Simulation summary

amorphous InGaZnO4, O atom (bonded to 1 In, 1 Ga and 2 Zn; 2.95 Å from the defect) at an O vacancy (charge 0; the missing O was bonded to 1 Ga and 2 Zn; nearest metals Zn at 1.8 Å, Zn at 2.4 Å, Ga at 3.5 Å, Zn at 3.6 Å and Zn at 3.6 Å); LAK on r2SCAN geometries (remark: such values missed their lab check; a learned potential made the glass; it may ionize in a larger cell; includes a lasting rearrangement of the glass); quadrupole coupling C_Q of ¹⁷O: -2.28 MHz